First-principles data

formula  symmetry  case  functional  remark  result  experimental value
CrRuP  Pnma  -  DFT (PBEsol)  -  energy of formation -0.52 eV/atom  -
Cr8Ir  I4/mmm  -1.5% uniaxial strain along [001]  r2SCAN meta-GGA  -  lattice constant a 8.623 Å; lattice constant c 2.800 Å; density 9.704 g/cm³; mean distance to the nearest neighbour 2.388 Å; shortest distance from Ir to its first shell of neighbours 2.559 Å; longest distance from Ir to its first shell of neighbours 2.895 Å  -
AgCN  R3m, #160  -  GLLB-SC  -  mean electron mass 0.79 m_e  -
FeRhCo2  P4/mmm  -  HSE06 hybrid DFT  -  net moment 2.06 μB/atom  -
MgVI4  C2/m, #12  spin spiral, turn angle 120°  rev-vdW-DF2  -  net moment 0.00 μB/atom  -
PtCuNi  P3m1, #156  -  r2SCAN meta-GGA  -  volume 12.9 Å³/atom  -
ZnSe  P63/mmc  -  rSCAN  -  density of states within about 0.2 eV of the Fermi level 0.079 states/eV per atom  -
1T-ZrS2  -  -  DFT-LDA  -  volume 20.9 Å³/atom  -
Nb2CoAl3  R-3m, #166  -  HSE06 hybrid DFT  without LO-TO splitting  top optical phonon 528 cm-1  -
RbAlP  C2/m, #12  [010] axis strained uniaxially by +0.8%  DD-r2SCANH  -  calculated band gap 1.39 eV  -
γ-GaSe  -  -  optB88-vdW  -  hole mass (harmonic mean over directions) 0.274 m_e  GaSe (phase not stated): hole mass = 0.5 m_e (density-of-states, approximate value, p-type, Hall constant)
V2CrGaO6  R3, #146  -  HSE12s  -  largest spin moment on one atom 2.838 μB  -
CoCu3Sn4  P4/mmm  -  r2SCAN meta-GGA  -  density of states within about 0.2 eV of the Fermi level 0.543 states/eV per atom  -
Ga2B2As3Sb  P3m1  -  PET-OMat-S (machine-learned potential)  -  bulk modulus 73 GPa  -
Rb2AgHoF6  P4/mcc, #124  -  SevenNet-0 (machine-learned potential)  -  volume 20.1 Å³/atom  -
MnCr6Al6  Immm, #71  constrained to the MnCr6Ga6 lattice  PBEsol+SOC  -  density of states within about 0.4 eV of the Fermi level 0.832 states/eV per atom; largest spin moment on one atom 3.363 μB; largest orbital moment on one atom, in size 0.019 μB  -
Ca3MgMo4O16  C2, #5  +1.5% shear deformation between [001] and [010]  HSEsol  -  calculated band gap 4.14 eV  -
Ni3CuSn3  Cm, #8  -  HSE06 hybrid DFT  -  density of states within about 0.2 eV of the Fermi level 0.341 states/eV per atom  -
HfCo4Ge6  I-42m  -  r2SCAN meta-GGA  -  density of states within about 0.4 eV of the Fermi level 0.481 states/eV per atom  -
TaNbCo3Cu  R3m, #160  -  HSEsol  -  calculated band gap 0.00 eV  -
CsLaPbF6  P31c, #159  P3 ordered phase, 100% dissimilar pairs  HSE06 hybrid DFT  -  energy relative to the P3 order with 60% unlike pairs 11.00 meV/atom  -
In2ZrCl6  R-3, #148  constrained to the In2ZrBr6 lattice  rev-vdW-DF2  -  mean electron mass 2.37 m_e  -
Fe3Co4Mn3  P3m1, #156  -  MACE-MPA-0 (machine-learned potential)  -  elastic constant C44 64.45 GPa; Poisson's ratio (Hill average) 0.265; longitudinal speed of sound in a polycrystal 5.366 km/s; transverse speed of sound in a polycrystal 3.036 km/s; elastic Debye temperature 458.0 K  -
Cu2NBr  P-6m2  -  DFT (PBEsol)  -  energy of formation 0.61 eV/atom  -
Ti5WRe4  P4/mmm, #123  under 4 GPa pressure  DFT (PBEsol)  -  density of states within about 0.2 eV of the Fermi level 0.932 states/eV per atom; shear modulus (Hill average) 74.70 GPa; Young's modulus (Hill average) 203.9 GPa; elastic constant C11 367.1 GPa; elastic constant C12 191.0 GPa; elastic constant C13 200.5 GPa  -
HfPd3Si5  Imm2  -  r2SCAN meta-GGA  -  volume 16.9 Å³/atom  -
Pd5In  Cmmm  -  optPBE-vdW  -  density of states within about 0.2 eV of the Fermi level 0.905 states/eV per atom  -
Mn2CoPd9  P4/mmm, #123  -  PET-OMat-S (machine-learned potential)  -  elastic constant C44 82.94 GPa; Poisson's ratio (Hill average) 0.332; longitudinal speed of sound in a polycrystal 4.566 km/s; transverse speed of sound in a polycrystal 2.292 km/s; elastic Debye temperature 311.3 K  -
In2Ga4Te3S3  Cm, #8  -  N12  -  mean electron mass 0.24 m_e  -
CrB-type YGe  -  -  DFT (PBEsol)  -  density of states within about 0.2 eV of the Fermi level 0.491 states/eV per atom; mean Fermi velocity 4.634 10⁵ m/s; shear modulus (Hill average) 59.05 GPa; Young's modulus (Hill average) 144.5 GPa; Poisson's ratio (Hill average) 0.223; longitudinal speed of sound in a polycrystal 5.217 km/s  -
InB6N4As3  Imm2, #44  biaxially strained by -0.8% in the (010) plane  r2SCAN meta-GGA  -  longest distance from In to its first shell of neighbours 2.126 Å; strain normal to the (010) plane 0.364 %  -
CdMg7S6Se2  P3m1, #156  -  DFT (PBEsol)  -  energy of formation -1.26 eV/atom  -